YScAl2O6 (space group R32) by GGA-PBE → mass per unit volume 4.692 g/cm³, average nearest-neighbour interatomic distance 1.949 angstrom, cell parameter a 5.235 angstrom, length of lattice vector c 12.70 angstrom, average nearest-neighbor distance around Y (CN = 3) 2.196 angstrom, average nearest-neighbor distance around Sc (CN = 3) 2.078 angstrom
Cs12O2Br5Cl3 (space group R32) by GGA-PBEsol → mass per unit volume 4.032 g/cm³, average nearest-neighbour interatomic distance 3.088 angstrom, cell parameter a 13.33 angstrom, length of lattice vector c 17.14 angstrom, average nearest-neighbor distance around Cl (CN = 6) 3.567 angstrom, average nearest-neighbor distance around Br (CN = 6) 3.579 angstrom